Calculated properties

r2SCAN+rVV10 run on Cs4PtSn9 (P2/c) finished: area fraction of the dominant facet family in the Wulff shape = 29 %
DFT-HSE06 run on MgTiSi2Te6 (R3) finished: calculated minimum direct energy gap = 1.53 eV
DFT-r2SCAN run on Pd6Zn2Si (P-62m) finished: net magnetization = 0.00 μ_B/atom
DFT-r2SCAN run on Mg3CuAu9Zn7 (Pmmm) finished: volume = 15.8 Å³/atom
DFT-r2SCAN run on strontium oxide (SrO) (P-3m1), (11-218) surface plane (remark: on (1 1 −2 18), C next to Sr, H to O and Sr) finished: kinetic barrier to dissociation of surface-bound CH4 with the r2SCAN meta-GGA = 0.54 eV, activation barrier Ea for dissociative adsorption of CH4(g) calculated with the r2SCAN functional = 0.34 eV, TS energy for CH4 bond scission calculated with the r2SCAN meta-GGA = 0.34 eV
DFT-r2SCAN run on Rh2PtGe3 (Pnma) finished: net magnetization = 0.00 μ_B/atom
DFT-r2SCAN run on CuNiMn2S4 (I-42m), (001) surface plane finished: surface energy per unit area = 0.66 J/m²
r2SCAN+rVV10 run on Cu2HgSnTe3S (Cm) finished: G = 21 GPa, modulus of elasticity = 55 GPa
DFT-r2SCAN run on Hf6Ni7Ga16 (Fm-3m) finished: net magnetization = 0.00 μ_B/atom
r2SCAN+rVV10 run on MgHgO2 (R-3m) finished: ΔHf = -1.74 eV per atom
DFT-r2SCAN run on Sc2TaCO2 (P63/mmc) finished: ΔHf = -1.83 eV per atom
r2SCAN+D4 run on Sc4Se3SCl4 (Pm), (010) surface plane finished: surface energy per unit area = 0.66 J/m²
DFT-HSE06 run on AgZnInSe3 (Cm) finished: calculated minimum direct energy gap = 0.95 eV, calculated Eg (with SOC) = 0.93 eV
DFT-r2SCAN run on Co2AlGe (Fm-3m), neutral missing cobalt atom, Co-rich conditions finished: formation energy E_f = 0.56 eV
r2SCAN+U+rVV10 run on CuTcO4 (P63mc), (10-12) surface plane (remark: may be polar) finished: surface energy per unit area = 0.45 J/m²
DFT-r2SCAN run on Ni3Pd2Si5 (P21/c) finished: net magnetization = 0.00 μ_B/atom
HSE06+D3 run on AgCuBeSiTe4 (I-4) finished: volume = 25.2 Å³/atom
r2SCAN+rVV10 run on V3Si5As (C2), (13-1) surface plane finished: surface energy per unit area = 2.00 J/m²
DFT-r2SCAN run on RuTeS (Pbca) finished: ΔHf = -0.49 eV per atom
r2SCAN+rVV10 run on TlGa(SO4)2F2 (P21/c) finished: ΔHf = -1.67 eV per atom
DFT-HSE06 run on Pb5Ga6O14 (Cmc21) finished: calculated energy gap = 2.98 eV
DFT-r2SCAN run on Zr3MoN6 (Ia-3) finished: bulk modulus = 230 GPa
DFT-r2SCAN run on Li2CuGeS4 (I-42m), (100) surface plane finished: surface energy per unit area = 0.43 J/m²
DFT-r2SCAN run on Lu8Zr7N6 (R3m), (0001) surface plane finished: surface energy per unit area = 1.25 J/m²